First-principles data

CH3CHCHC* dissociation to CH2CHCHC* + H* over Si-terminated TiSi(210) (lattice constants b < c < a) by rev-vdW-DF2 (remark: not checked against measurements) => energy change of the surface reaction, each species adsorbed on its own 0.39 eV
SiMe3(OH) adsorbed on Ru(0001), with a quarter layer of O in hcp hollows (2×2), coverage 0.99 per nm², intact by r2SCAN+rVV10 => total Bader charge summed over the adsorbate atoms, net of nuclear charge 0.07 e, change in work function on adsorption (ΔΦ) -0.99 eV
O atom transfer from adsorbed CH3O to the Si-terminated (112) surface of tetragonal MoSi2, leaving CH3* by rev-vdW-DF2 (remark: this method missed its lab check) => Ea from the adsorbed reactant 2.00 eV
Si₂Ge≡Si• centre near the HfO2/SiO2/Si0.5Ge0.5(001) interface, Si0.5Ge0.5 pseudomorphically strained to Si, 0.6 Å into the Si0.5Ge0.5 from interface 4, the lower (001) face of Si0.5Ge0.5 against SiO2, total charge 0, reaction: Si• + H2 → Si-H + H by HISS (remark: one path at one site in one model; the released atom ends up bonded, not free; the same calculation in HSE06 missed its lab check) => energy of the initial state with respect to the neutral dangling bond plus free H2 0.28 eV, reaction energy from isolated reactants to isolated products 1.14 eV
shorted capacitor of wurtzite Al0.67Sc0.33N (0001) on Ti-ended TiN(111) and under Al(111), 8 cation planes thick, ordered alloy with zigzag chains of the rarer cation, rock-salt TiN and fcc Al strained to fit the film, abrupt single-domain model, polarized away from the top interface by LDA on r2SCAN+rVV10 geometries (remark: the same calculation in HSE06 missed its lab check; the bottom electrode is strained by up to 5.6%; an electrode reconstructed) => φBn at the interface where P points from the electrode into the film 0.84 eV, Schottky barrier for electrons ΦBn (P toward the contact) 1.47 eV, Φp (P pointing away from the interface) 2.08 eV, φBp at the interface where P points from the film into the electrode 1.44 eV
amorphous-phase AlF3, reaction Al* + 3 F* + Hhfac(g) → Al vacancy + AlF2(hfac)(g) + HF(g) at a top Al atom (originally bonded to 5 F), 1.39 nm² cell by RPBE//r2SCAN+rVV10 (remark: r2SCAN+rVV10 missed its lab check on which materials etch; one site of one small amorphous model) => overall reaction energy per atom removed 1.78 eV
MoSe2 monolayer on a polar CuBiP2Se6 monolayer, 2×2 on 1×1 cells, the polar layer strained to fit, as the polar layer's dipole switches from away from MoSe2 to toward it by optB86b-vdW (remark: not checked against measurements) => energy change ΔE -1.05 meV/Å², Δ[φ(vacuum above) − φ(vacuum below)] 0.650 V, change in valence band offset (MoSe2 VBM minus polar-layer VBM) -0.364 eV, change in the average electrostatic potential at the MoSe2 atoms relative to that at the polar-layer atoms 0.346 V
gas-phase dissociation GaH(NMe2)⁺ → GaH + NMe2⁺ by ωB97M-V//ωB97X-D3(BJ) (remark: not checked against measurements; a ground state's spin is unsure; the ion is taken intact, though it has a lower isomer) => ΔE of dissociation at 0 K 3.82 eV
CH3CCHCCH(ads) → CH2CCHCCH(ads) + H(ads) on IrAl(110) with mixed Al/Ir termination by rev-vdW-DF2 => C–H distance in the transition state, breaking bond 1.52 Å, absolute value of the transition-state imaginary frequency, frozen slab 808 cm^-1, net atomic Bader charges summed over the adsorbate in the transition state -1.27 e, ZPE correction to the forward barrier -0.12 eV
Cl-covered W(110) (3.5 Cl atoms per nm² on the terrace), etch step *WCl4 + *Cl → WCl5(g) (the W is an adatom, and takes Cl from the terrace), 1.13 nm² cell by r2SCAN+rVV10 (remark: not checked against measurements; the open-shell product is less sure) => E_rxn to the isolated products 6.87 eV, energy of the desorbed gaseous product relative to its adsorbed state 6.01 eV, desorption energy of the gaseous product from its lowest adsorbed form found 6.06 eV
single nickel adatom on suspended monolayer NbS2 (1H polytype) without defects by RPBE on rev-vdW-DF2 geometries (remark: not checked against measurements) => energy barrier for passing through the monolayer from the landing site 2.41 eV
gas-phase dissociative electron attachment e⁻ + InMe(NEtMe) → In(NEtMe)⁻ + CH3 by PBE0-D3(BJ)//ωB97X-D3(BJ) (remark: not checked against measurements) => thermodynamic threshold energy at 0 K 0.60 eV
zirconium-alloyed rutile TiO2 containing 4 Zr in place of Ti per 8 formula units, one quasi-random cell, stress-free, space group Cm, the ideal rutile cell's axes a ≤ b, single domain at 0 K and fixed strain by DFT-LDA (remark: the same calculation in r2SCAN+rVV10 missed its lab check; the cell is polar, so this may be a frozen ferroelectric's response; undoped rutile TiO2 comes out much too soft) => εr along c between E = −1 and +1 MV/cm 116, induced polarization at 1 MV/cm in the stiffer direction along the c axis 9.12 μC/cm2, energy storage density at 1 MV/cm in the stiffer direction along the c axis 4.39 J/cm³, induced dipole moment per unit volume at 1 MV/cm along +c or −c, whichever is dielectrically softer 11.33 μC/cm2, energy storage density at 1 MV/cm in the softer direction along the c axis 5.62 J/cm³
Si (No. 227), PKA on the Si sublattice, bonded to 4 Si, 144-atom cell at 0 K, kicked along [1 0.47 0.85], 16° from pointing at a bonded neighbour, on a line that passes 0.7 Å from the Si atom 2.3 Å ahead by r2SCAN molecular dynamics (remark: not checked against measurements; may be too low, as the damage wasn't relaxed) => threshold displacement energy for any permanent damage 13.7 eV, displacement threshold energy Ed for creating a Frenkel pair of any atom 13.7 eV
gas-phase reaction HF + Si(O)(OSiH3)2 → SiF(OH)(OSiH3)2, second reactant: a molecular model of a silanone, which is an Si=O; surface modeled: silica by collision theory for hard spheres 5 Å across (remark: not checked against measurements; no saddle was found, and the real rate may be far lower) => log10 of the upper-bound bimolecular rate constant in cm³/(molecule·s) at 100 °C (high-pressure limit) -9.3, log10 of the upper-bound bimolecular rate constant in cm³/(molecule·s) at 200 °C (high-pressure limit) -9.2, log10 of the upper-bound bimolecular rate constant in cm³/(molecule·s) at 300 °C (high-pressure limit) -9.2, log10 of the upper-bound bimolecular rate constant in cm³/(molecule·s) at 400 °C (high-pressure limit) -9.1
wurtzite AlN:Ge with 18.8% cation-site substitution and 6.25% of cation sites vacant for charge compensation, stress-free, one quasi-random Al36Ge9N48 cell, single domain by r2SCAN+rVV10 (remark: not checked against measurements) => second-order elastic constant C11 357 GPa, second-order elastic constant C12 122 GPa, second-order elastic constant C13 95 GPa, second-order elastic constant C33 340 GPa, second-order elastic constant C44 106 GPa
N in place of O at the 180° domain wall on (100) in polar orthorhombic (Pca21) Hf0.5Zr0.5O2, with the tetragonal pattern kept and the polar layers in register, cations ordered in planes that alternate along c, charge -1, defect at (0.25, 0.25, 0.25) of the non-polar parent's cell, 4-fold O site, one defect per 51 Å² of wall by r2SCAN on r2SCAN+rVV10 geometries (remark: not checked against measurements; uncorrected for its images' field, which can attract the wall) => magnitude of the energy change of the defect from one domain to the other 0.015 eV
CH3CH(CH3)NH2(ads) on Rh(111) by r2SCAN+rVV10//rev-vdW-DF2 (remark: the same calculation in rev-vdW-DF2 missed its lab check on binding energies; the slab's lower magnetic state isn't used) => ΔG of adsorption at 200 °C and a pressure of 10 Pa, harmonic adsorbate model -0.34 eV, ΔG of adsorption at 300 °C and a pressure of 10 Pa, harmonic adsorbate model -0.09 eV, ΔG of adsorption at 400 °C and a pressure of 10 Pa, harmonic adsorbate model 0.17 eV
GaEt3 adsorbed on fluorinated monoclinic HfO2(-111), with 18.3 F per nm², coverage 0.76 per nm², intact by r2SCAN+rVV10 (remark: the surface is metastable, as it has a lower form) => substrate deformation energy E_def,sub 0.03 eV, adsorbate contribution to the deformation energy 0.04 eV, E_int between the deformed adsorbate and surface -0.85 eV, non-local dispersion part of the adsorption energy -0.49 eV
a-InGaZnO4 (cooling rate 270 K/ps), Ga atom (bonded to 5 O; 3.54 Å from the defect) at interstitial H (charge -1; as H on metal; nearest metals Zn at 1.6 Å, In at 1.8 Å, Ga at 2.5 Å, Zn at 3.0 Å and In at 3.2 Å) by LAK on r2SCAN geometries (remark: such values missed their lab check; a learned potential made the glass; usually not the lowest form at this charge) => NQCC C_Q for Ga-71 -19.9 MHz
Al9Co2Sr (No. 191), r2SCAN structure by HSE06 + Boltzmann transport with a constant relaxation time (remark: the same calculation in r2SCAN missed its lab check on Hall coefficients for a constant mean free path) => ordinary Hall coefficient for B ∥ a and ωcτ ≪ 1 at 295 K (RH < 0 for electrons) 11.8 ×10⁻¹⁰ m³/C, weak-field ordinary Hall constant at 295 K for a c-axis field (positive if hole-like) 10.6 ×10⁻¹⁰ m³/C, ordinary Hall coefficient R0 in the weak-field limit at 295 K, averaged over directions (negative for electron-like carriers) 11.4 ×10⁻¹⁰ m³/C
Al2BaGe2 (No. 139), r2SCAN structure by HSE06 + Boltzmann transport with a constant mean free path (remark: not checked against measurements) => Δρ⊥/ρ0 (orbital, averaged over three axes, Bλ = 100 T·nm) 3.4 %, Δρ⊥/ρ0 (orbital, averaged over three axes, Bλ = 1000 T·nm) 92 %, longitudinal orbital MR ratio [ρ(B) − ρ(0)]/ρ(0) at Bℓ = 100 T nm, three-axis mean 0.60 %, longitudinal orbital MR ratio [ρ(B) − ρ(0)]/ρ(0) at Bℓ = 1000 T nm, three-axis mean 8.6 %
otherwise hydrogen-terminated 4H-SiC(0001) surface with steps one bilayer high, reaction SiH2(g) → SiH2* (addition to dangling bonds; one Si atom bonds to the bare site) at a bare C atom at a step's edge, a neighbouring C bears H, 2.62 nm² cell by ωB97M-V//r2SCAN+rVV10 (remark: not checked against measurements; a structure isn't fully relaxed) => reaction energy from separated reactants to product -3.02 eV
the reaction H2* + Cl* → HCl* + H* on Mo(110) precovered with 8.9 Cl per nm², 1.12 nm² cell by harmonic transition-state theory on rev-vdW-DF2 (remark: this method missed its lab check on clean surfaces' barriers; the barrier may be too high, as the path starts above the reactants' lowest state; the layer rearranges into a higher form than its reference, and a lower one may exist) => log10 of the forward rate constant in s⁻¹ at 200 °C, per site at unit coverages -0.3, log10 of the forward rate constant in s⁻¹ at 300 °C, per site at unit coverages 1.3, log10 of the forward rate constant in s⁻¹ at 400 °C, per site at unit coverages 2.4
a regular Hf-O bond near the interface of amorphous HfO2 on amorphous InGaZn4O7, 1.7 Å into the amorphous HfO2 from interface 2, total charge 0, reaction: among the atoms of Hf-O + HF, a step that breaks In-F, Zn-F, Hf-O, Hf-O and O-H and forms Zn-O, O-H, Hf-F and Hf-F by HISS (remark: one path at one site in one model; a more direct path may be much lower; not checked against measurements) => forward activation energy 2.23 eV, Ea,rev 1.18 eV
the aqueous cleavage of the Ge-Si bond of Ge(SiH3)F2-SiH3 (a cluster model of SiGe) by HF2⁻, 3 further explicit waters, etchant at 1 mol/L, associative path by LC-ωPBE-D3(BJ)/SMD//B3LYP-D4 (remark: this method missed its lab check; the change with temperature is unreliable; B3LYP-D4 and ωB97M-V disagree, so the saddle may be misplaced; ωB97M-V's barriers for Ge and SiGe are far above those from measured etch rates) => log10 of the pseudo-first-order Eyring rate constant per bond in s⁻¹ at 80 °C and 1 mol/L etchant -12.7
Ta2N (No. 162), vacancy-assisted Mo migration, on Ta's site, paired with a vacancy of Ta by PBEsol on r2SCAN geometries (remark: not checked against measurements) => Eb(solute–vacancy), with Eb > 0 for attraction 0.24 eV
the reaction Co(acac)2(g) + 11 H2(g) → Co(s) + 2 CH3CHCH2(g) + 4 CH4(g) + 4 H2O(g), acac: acetylacetonate by r2SCAN+rVV10//rev-vdW-DF2 (remark: this method missed its lab check, putting depositions too far uphill) => ZPE-uncorrected reaction energy (electronic energies only) -6.04 eV, thermodynamic driving force as ΔG of reaction at 200 °C, each gas at 1 bar -4.33 eV, thermodynamic driving force as ΔG of reaction at 300 °C, each gas at 1 bar -4.30 eV, thermodynamic driving force as ΔG of reaction at 400 °C, each gas at 1 bar -4.24 eV
[MoO2(C9H6NO)(OH)(H2O)] (solvent: water), distorted octahedral, singlet, ligand bound by 1 phenolic O and 1 ring N; ligand, in any protonation state: 8-hydroxyquinolinate by ωB97M-V/SMD//B3LYP-D4 with no outer waters => HOMO energy -8.300 eV, LUMO eigenvalue (state may have diffuse character) -0.322 eV, solvation energy from a continuum solvent model -108.4 kJ/mol, molecular electric dipole moment 14.52 D
non-crystalline Al2O3 with 7.2 surface OH groups per square nanometer, reaction MoCl5 → MoCl4* + Cl* at a full inhibitor layer of hexanethiol (bound by HexSH + OH* → C6H13S* + H2O; 4.5 per nm²), 1.11 nm² cell by rev-vdW-DF2//r2SCAN+rVV10 (remark: not checked against measurements; a surface atom is drawn up, over an unknown barrier; one patch of a glass that a learned potential made; the slab has a lower form) => energy of the adsorbed products relative to the separated reactants 1.10 eV
gas-phase dissociative ionization e⁻ + HfF4(py) → HfF4⁺ + pyridine + 2 e⁻, py: pyridine by B2GP-PLYP-D3(BJ)//ωB97X-D3(BJ) (remark: not checked against measurements) => thermodynamic threshold energy at 0 K 15.46 eV
Ge–O hydrolysis (cluster: Ge(OH)F2-OGe(OH)3, model for: GeO2, reagent and solvent: water), 3 further explicit waters, in pure water, associative path by ωB97M-V/SMD//B3LYP-D4 (remark: this method missed its lab check) => IM3 adduct electronic energy (vs. free reactants) -61.6 kJ/mol, ΔE_elec of hydrogen-transfer TS4 relative to infinitely separated reactants -48.7 kJ/mol, ΔE_elec of adduct IM4 relative to the isolated reactants -62.5 kJ/mol, relative electronic energy of the Ge–O bond-breaking transition state TS5 (separated reactants as zero) -60.3 kJ/mol, ΔE_elec of the product complex vs. separated reactants -75.4 kJ/mol